Simulation summary

PBE+D3(BJ) predicts that AlB$_7$N$_8$ (Cm) has a formation energy of -1.12 eV per atom. DFT (PBEsol) predicts that CrPt$_3$Si$_4$ (R3) has a formation energy of -0.47 eV per atom.